Simulation summary

Nb (space group Im-3m), r2SCAN structure | r²SCAN with spin–orbit coupling + Boltzmann transport with a constant mean free path (remark: the same calculation in r2SCAN missed its lab check) | apparent charge-carrier density from the modulus of the mean Hall constant at 295 K: 6.57 ×10²² cm⁻³ | Hall mobility per nm of mean free path at 295 K: 2.39 cm²/Vs
orthorhombic CaSn (space group Cmcm), crystal structure from r2SCAN, cell edges c, a, b in order of increasing length | PBEsol + Boltzmann transport with a constant mean free path (remark: the same calculation in r2SCAN missed its lab check) | apparent charge-carrier density from the modulus of the mean Hall constant at 295 K: 0.964 ×10²² cm⁻³ | Hall mobility per nm of mean free path at 295 K: 2.46 cm²/Vs
tetragonal CaGa₄ (space group I4/mmm), r2SCAN-relaxed structure | r²SCAN with spin–orbit coupling + Boltzmann transport with a constant mean free path (remark: the same calculation in r2SCAN missed its lab check; so anisotropic that a polycrystal's value can lie far from the mean) | apparent charge-carrier density from the modulus of the mean Hall constant at 295 K: 1.14 ×10²² cm⁻³ | Hall mobility per nm of mean free path at 295 K: 2.53 cm²/Vs
filled skutterudite LaOs₄Sb₁₂, r2SCAN-relaxed structure | r²SCAN with spin–orbit coupling + Boltzmann transport with a constant mean free path (remark: the same calculation in r2SCAN missed its lab check) | apparent charge-carrier density from the modulus of the mean Hall constant at 295 K: 0.290 ×10²² cm⁻³ | Hall mobility per nm of mean free path at 295 K: 4.86 cm²/Vs